DFT results

PBEsol predicts that HfO2 in the polar orthorhombic Pca2_1 structure with Mo replacing 12.5% of the cations and 6.25% of the cation sites left empty for charge compensation (cell and ions relaxed to zero stress, single Hf26Mo4O64 SQS cell, single-domain state, 1 along the long axis, 3 along P measured from the fluorite phase) (remark: not checked against measurements) has a piezoelectric constant e31 of -2.95 C/m², a piezoelectric constant e32 of -2.41 C/m², a piezoelectric constant e15 of -0.64 C/m² and a piezoelectric constant e24 of 0.57 C/m².
LDA gives Ca-Si co-doped wurtzite AlN with 16.7% Ca and 16.7% Si on the cation sites (zero stress, one Al32Ca8Si8N48 special quasirandom structure (SQS), single-domain) (remark: not checked against measurements) a piezoelectric constant e31 of -0.63 C/m², a piezoelectric constant e15 of -0.41 C/m² and a piezoelectric constant e31,f of a clamped film of -1.11 C/m².
LDA gives polar orthorhombic (Pca21) ZrO2 with Be on 3.12% of the cation sites and compensating vacancies on 1.56% of the O sites ((111) film at 0% biaxial strain, one quasi-random Zr31BeO63 cell, single domain, axis 1 the long one and 3 along the polarization as counted from fluorite) (remark: not checked against measurements) a piezoelectric constant e31 of -0.56 C/m², a piezoelectric constant e32 of -2.77 C/m², a piezoelectric constant e15 of 0.46 C/m² and a piezoelectric constant e24 of 0.97 C/m².
r²SCAN predicts that Yb-doped polar orthorhombic ZrO2 (Pca2₁) with Yb on 18.8% of cation sites and charge-compensating vacancies on 4.69% of O sites (cell and ions relaxed to zero stress, single Zr26Yb6O61 SQS cell, single-domain state, 1 along the long axis, 3 along P measured from the fluorite phase) (remark: not checked against measurements; the polar phase is strongly distorted) has a piezoelectric constant e31 of 0.40 C/m², a piezoelectric constant e32 of -0.77 C/m², a piezoelectric constant e15 of 0.17 C/m² and a piezoelectric constant e24 of 0.55 C/m².
r2SCAN+rVV10 gives Hf0.5Zr0.5O2 in the polar orthorhombic Pca2_1 structure doped with Si at 6.25% of cation sites and containing uncompensated O vacancies at 3.12% of O sites (cell and ions relaxed to zero stress, single Hf15Zr15Si2O62 SQS cell, single-domain state, 1 along the long axis, 3 along P measured from the fluorite phase) (remark: not checked against measurements; the polar phase is strongly distorted) a piezoelectric constant e31 of -1.31 C/m², a piezoelectric constant e32 of -1.12 C/m², a piezoelectric constant e15 of -0.16 C/m² and a piezoelectric constant e24 of 0.73 C/m².
HSE06 gives w-Al0.75Sc0.25N with Be at 12.5% of the metal sites and charge-balancing vacancies at 4.17% of the N sites (zero stress, one Al30Sc12Be6N46 special quasirandom structure (SQS), single-domain) (remark: not checked against measurements) a piezoelectric constant e31 of -1.17 C/m², a piezoelectric constant e15 of -0.19 C/m² and a piezoelectric constant e31,f of a clamped film of -1.00 C/m².
PBEsol predicts that Sc-doped polar orthorhombic Hf0.5Zr0.5O2 (Pca2₁) with Sc on 6.25% of cation sites and charge-compensating vacancies on 1.56% of O sites ((001) film, -2% biaxial strain, Hf15Zr15Sc2O63 SQS cell, single domain, axis 1 = long axis, axis 3 ∥ P (fluorite reference)) (remark: not checked against measurements) has a piezoelectric constant e31 of -0.55 C/m², a piezoelectric constant e32 of -1.52 C/m², a piezoelectric constant e15 of 0.00 C/m² and a piezoelectric constant e24 of 0.85 C/m².
r²SCAN gives La-doped polar orthorhombic HfO2 (Pca2₁) with La on 6.25% of cation sites and charge-compensating vacancies on 1.56% of O sites ((001) film, -3% biaxial strain, Hf30La2O63 SQS cell, single domain, axis 1 = long axis, axis 3 ∥ P (fluorite reference)) (remark: not checked against measurements) a piezoelectric constant e31 of -0.85 C/m², a piezoelectric constant e32 of -1.55 C/m², a piezoelectric constant e15 of 0.00 C/m² and a piezoelectric constant e24 of 0.73 C/m².
r2SCAN+rVV10 predicts that wurtzite-structure Al0.75Sc0.25N with 6.25% cation-site occupancy by zirconium and 2.08% charge-compensating metal-site vacancies ((0001) film, +2% biaxial strain, one Al32Sc12Zr3N48 SQS, single-domain) (remark: not checked against measurements) has a piezoelectric constant e31 of -0.61 C/m², a piezoelectric constant e15 of -0.10 C/m² and a piezoelectric constant e31,f of a clamped film of -2.95 C/m².
LDA gives polar orthorhombic (Pca21) ZrO2 with Gd on 6.25% of the cation sites and compensating vacancies on 1.56% of the O sites ((111) film at -1% biaxial strain, one quasi-random Zr30Gd2O63 cell, single domain, axis 1 the long one and 3 along the polarization as counted from fluorite) (remark: not checked against measurements; the polar phase is strongly distorted) a piezoelectric constant e31 of 5.59 C/m², a piezoelectric constant e32 of -1.04 C/m², a piezoelectric constant e15 of 0.32 C/m² and a piezoelectric constant e24 of 1.61 C/m².
r²SCAN gives Mg-doped polar orthorhombic ZrO2 (Pca2₁) with Mg on 9.38% of cation sites and charge-compensating vacancies on 4.69% of O sites (cell and ions relaxed to zero stress, single Zr29Mg3O61 SQS cell, single-domain state, 1 along the long axis, 3 along P measured from the fluorite phase) (remark: not checked against measurements; a more distorted form of the stress-free polar phase is lower) a piezoelectric constant e31 of -0.31 C/m², a piezoelectric constant e32 of -1.04 C/m², a piezoelectric constant e15 of 0.11 C/m² and a piezoelectric constant e24 of 0.87 C/m².
LDA predicts that Lu-doped polar orthorhombic ZrO2 (Pca2₁) with Lu on 6.25% of cation sites and charge-compensating vacancies on 1.56% of O sites ((001) film, -2% biaxial strain, Zr30Lu2O63 SQS cell, single domain, axis 1 = long axis, axis 3 ∥ P (fluorite reference)) (remark: not checked against measurements) has a piezoelectric constant e31 of -0.05 C/m², a piezoelectric constant e32 of -1.84 C/m², a piezoelectric constant e15 of 0.09 C/m² and a piezoelectric constant e24 of 0.93 C/m².
r²SCAN gives w-AlN:Sc with Sc at 41.7% of cation sites ((0001) film, -1% biaxial strain, one Al28Sc20N48 SQS, single-domain) (remark: not checked against measurements) a piezoelectric constant e31 of -0.74 C/m², a piezoelectric constant e15 of -0.27 C/m² and a piezoelectric constant e31,f of a clamped film of -2.26 C/m².
LDA gives Mg-doped polar orthorhombic Hf0.5Zr0.5O2 (Pca2₁) with Mg on 3.12% of cation sites and charge-compensating vacancies on 1.56% of O sites ((001) film, -3% biaxial strain, Zr16Hf15MgO63 SQS cell, single domain, axis 1 = long axis, axis 3 ∥ P (fluorite reference)) (remark: not checked against measurements) a piezoelectric constant e31 of 0.22 C/m², a piezoelectric constant e32 of -1.86 C/m², a piezoelectric constant e15 of 0.17 C/m² and a piezoelectric constant e24 of 1.05 C/m².
r2SCAN+rVV10 predicts that Ca-Ta co-doped wurtzite GaN with 33.3% Ca and 16.7% Ta on the cation sites (zero stress, one Ga24Ca16Ta8N48 special quasirandom structure (SQS), single-domain) (remark: not checked against measurements) has a piezoelectric constant e31 of -0.20 C/m², a piezoelectric constant e15 of -0.33 C/m² and a piezoelectric constant e31,f of a clamped film of -1.10 C/m².
HSE06 gives oxygen-deficient, yttrium-doped ZrO2 in the polar Pca21 structure (compensating vacancies on 3.12% of O sites, dopants on 12.5% of cation sites and filling adjacent cation layers one by one along the c axis) (σ = 0, Zr28Y4O62 simulation cell, monodomain, direction 1 = longest axis, direction 3 = +P defined from the fluorite structure) (remark: not checked against measurements; the polar phase is strongly distorted) a piezoelectric constant e31 of 0.24 C/m², a piezoelectric constant e32 of -0.92 C/m², a piezoelectric constant e15 of 0.06 C/m² and a piezoelectric constant e24 of 0.88 C/m².
LDA predicts that polar orthorhombic (Pca21) ZrO2 with Y on 6.25% of the cation sites, Si on 3.12% of the cation sites and compensating vacancies on 1.56% of the O sites (stress-free, one quasi-random Zr29Y2SiO63 cell, single domain, axis 1 the long one and 3 along the polarization as counted from fluorite) (remark: not checked against measurements) has a piezoelectric constant e31 of -0.09 C/m², a piezoelectric constant e32 of -1.19 C/m², a piezoelectric constant e15 of 0.17 C/m² and a piezoelectric constant e24 of 0.89 C/m².
LDA predicts that Mg-Ti co-doped wurtzite AlN with 16.7% Mg and 16.7% Ti on the cation sites ((0001) film, +3% biaxial strain, one Al32Mg8Ti8N48 SQS, single-domain) (remark: not checked against measurements) has a piezoelectric constant e31 of -0.60 C/m², a piezoelectric constant e15 of -0.09 C/m² and a piezoelectric constant e31,f of a clamped film of -4.56 C/m².
r2SCAN+rVV10 gives polar orthorhombic (Pca21) HfO2 with Mg on 3.12% of the cation sites and compensating vacancies on 1.56% of the O sites ((111) film at +3% biaxial strain, one quasi-random Hf31MgO63 cell, single domain, axis 1 the long one and 3 along the polarization as counted from fluorite) (remark: not checked against measurements) a piezoelectric constant e31 of -3.04 C/m², a piezoelectric constant e32 of -1.90 C/m², a piezoelectric constant e15 of -0.46 C/m² and a piezoelectric constant e24 of 0.72 C/m².
PBEsol gives polar orthorhombic (Pca21) Hf0.5Zr0.5O2 with Sb on 12.5% of the cation sites and compensating vacancies on 3.12% of the O sites (stress-free, one quasi-random Hf14Zr14Sb4O62 cell, single domain, axis 1 the long one and 3 along the polarization as counted from fluorite) (remark: not checked against measurements) a piezoelectric constant e31 of -1.98 C/m², a piezoelectric constant e32 of -1.74 C/m², a piezoelectric constant e15 of -0.61 C/m² and a piezoelectric constant e24 of 0.69 C/m².
r2SCAN+rVV10 predicts that Dy-doped polar orthorhombic Hf0.5Zr0.5O2 (Pca2₁) with Dy on 18.8% of cation sites and charge-compensating vacancies on 4.69% of O sites (cell and ions relaxed to zero stress, single Hf13Zr13Dy6O61 SQS cell, single-domain state, 1 along the long axis, 3 along P measured from the fluorite phase) (remark: not checked against measurements; the polar phase is strongly distorted; a more distorted form of the stress-free polar phase is lower) has a piezoelectric constant e31 of 0.74 C/m², a piezoelectric constant e32 of -0.32 C/m², a piezoelectric constant e15 of 0.17 C/m² and a piezoelectric constant e24 of 0.44 C/m².
r2SCAN+rVV10 gives In-doped polar orthorhombic ZrO2 (Pca2₁) with In on 6.25% of cation sites and charge-compensating vacancies on 1.56% of O sites ((001) film, -2% biaxial strain, Zr30In2O63 SQS cell, single domain, axis 1 = long axis, axis 3 ∥ P (fluorite reference)) (remark: not checked against measurements) a piezoelectric constant e31 of -0.68 C/m², a piezoelectric constant e32 of -1.72 C/m², a piezoelectric constant e15 of 0.03 C/m² and a piezoelectric constant e24 of 0.82 C/m².
PBEsol gives La,Gd-codoped polar orthorhombic (Pca2_1) ZrO2 with La on 6.25% and Gd on 6.25% of the cation sites and compensating vacancies on 3.12% of the O sites (cell and ions relaxed to zero stress, single Zr28La2Gd2O62 SQS cell, single-domain state, 1 along the long axis, 3 along P measured from the fluorite phase) (remark: not checked against measurements; the polar phase is strongly distorted) a piezoelectric constant e31 of 1.72 C/m², a piezoelectric constant e32 of -0.55 C/m², a piezoelectric constant e15 of 0.29 C/m² and a piezoelectric constant e24 of 1.05 C/m².
r2SCAN+rVV10 predicts that polar orthorhombic ZrO2 (space group 29) with a cation-site Ti fraction of 18.8% (cell and ions relaxed to zero stress, single Zr26Ti6O64 SQS cell, single-domain state, 1 along the long axis, 3 along P measured from the fluorite phase) (remark: not checked against measurements) has a piezoelectric constant e31 of -5.76 C/m², a piezoelectric constant e32 of -3.99 C/m², a piezoelectric constant e15 of -0.95 C/m² and a piezoelectric constant e24 of 0.50 C/m².